At the HSE06 level, Ni1 Ta1 (space group P4/nmm, no. 129) shows a density of states N(E) averaged over approximately E_F ± 0.2 eV of 0.406 states/eV per atom, an average Fermi velocity of 5.300 10⁵ m/s, a shear modulus (VRH average) of 97.03 GPa, a polycrystalline Young's modulus (Hill) of 255.1 GPa, a C11 of 319.6 GPa and a C12 of 192.1 GPa.
According to vdW-DF2, S7 Sc4 Sn1 (space group P-3m1, no. 164) has an atomic volume of 24 Å³ per atom.